{"compound": "Mo", "space_group": "Im-3m", "system": "Mn-O pair (Mn on Mo's site and interstitial O), 108-site supercell", "method": "RPBE on rescaled r2SCAN geometries", "remark": "not checked against measurements; the functionals find different magnetic states; only an order of magnitude, with no vibrational entropy", "log10 of the equilibrium association constant K = [XY]/([X][Y]) in dilute solution at 100 °C (pair and free-solute concentrations per host atom)": 11.1, "log10 of the equilibrium association constant K = [XY]/([X][Y]) in dilute solution at 400 °C (pair and free-solute concentrations per host atom)": 6.3}
{"compound": "hexagonal Ru (ruthenium metal)", "space_group": "P63/mmc", "system": "interstitial N paired with Mo substituting for Ru, 96-atom host supercell", "method": "PBEsol on rescaled r2SCAN geometries", "remark": "not checked against measurements; only an order of magnitude, with no vibrational entropy", "log10 of the equilibrium association constant K = [XY]/([X][Y]) in dilute solution at 100 °C (pair and free-solute concentrations per host atom)": 6.4, "log10 of the equilibrium association constant K = [XY]/([X][Y]) in dilute solution at 400 °C (pair and free-solute concentrations per host atom)": 3.9}